First-principles data

Task: estimate the r²SCAN result for the (131) CaTa2O4 surface in Cmcm, #63 (remark: perhaps lowered by a distortion).
Answer: E_surf 0.66 J m⁻²

Task: estimate the r²SCAN result for the (10-11) surface of GdCr7N16 in P-6m2.
Answer: E_surf 0.89 J m⁻²